Simulation summary

Crystal & Case & Functional & Result \\
\hline
gaseous GeCl2(OEt) & name: dichloro(ethoxo)germanium & ωB97M-V//ωB97X-D3(BJ) & Cl 3p share of the extra electron's orbital in the relaxed anion 36 %; Ge 4s share of the extra electron's orbital in the relaxed anion 28 %; Ge 4p share of the extra electron's orbital in the relaxed anion 26 %; O 2p share of the extra electron's orbital in the relaxed anion 4 %; root-mean-square radius of the extra electron's orbital in the relaxed anion 2.1 Å \\
gaseous PCl5 & name: phosphorus pentachloride & ωB97M-V//ωB97X-D3(BJ) & Cl 3p share of the extra electron's orbital in the relaxed anion 60 %; P 3s share of the extra electron's orbital in the relaxed anion 25 %; P 3p share of the extra electron's orbital in the relaxed anion 11 %; root-mean-square radius of the extra electron's orbital in the relaxed anion 2.2 Å \\
gaseous Sn(SiCl3)Cl3 & name: trichloro(trichlorosilyl)tin & ωB97M-V//ωB97X-D3(BJ) & Cl 3p share of the extra electron's orbital in the relaxed anion 32 %; Sn 5s share of the extra electron's orbital in the relaxed anion 22 %; Sn 5p share of the extra electron's orbital in the relaxed anion 16 %; Si 3s share of the extra electron's orbital in the relaxed anion 15 %; Si 3p share of the extra electron's orbital in the relaxed anion 8 %; share of the extra electron's orbital in the relaxed anion that lies outside the free atoms' occupied shells 5 % \\
gaseous SnCl3(OSiH3) & name: trichloro(siloxo)tin & ωB97M-V//ωB97X-D3(BJ) & Cl 3p share of the extra electron's orbital in the relaxed anion 44 %; Sn 5s share of the extra electron's orbital in the relaxed anion 33 %; Sn 5p share of the extra electron's orbital in the relaxed anion 15 %; root-mean-square radius of the extra electron's orbital in the relaxed anion 2.3 Å \\